Simulation summary

Formula	Space group	Method	Formation enthalpy [eV/atom]	expt.
orthorhombic BaCdAs	Cmc2₁	DFT (r2SCAN)	-0.94	-
orthorhombic NaHS	Ama2	DFT (r2SCAN)	-0.81	NaHS (R-3m): formation enthalpy = -238.9 kJ/mol (298.15 K)
La4Fe3O12	P-1	DFT (r2SCAN)	-2.72	-
Cs2EuSiTe4	I-42m	DFT (PBE)	-0.88	-